SOGGA11-X predicts that NbTaK₂O₆ (Imm2, no. 44) (remark: doubtful: it includes the strain energy of another functional's geometry) has an enthalpy of mixing ΔH_mix from the Amm2 end members KNbO₃ and KTaO₃ of 3.732 meV atom⁻¹.